Computed values

Compound, Symmetry, Case, Functional, Mean atomic volume [Å³ per atom]
trigonal Li2AgHF2, P-3m1, +3% equibiaxial strain in (0001), PET-MAD-S 1.6 (machine-learned potential), 10.6
rhombohedral NiSnAs2, R3m, -, PET-OMAD-S (machine-learned potential), 22.3